First-principles data

TiNbSi (P4/nmm); HISS; computed band gap: 0.0 eV
In2AlP2As (Cm); DFT (LDA); ΔH_f: -0.3 eV per atom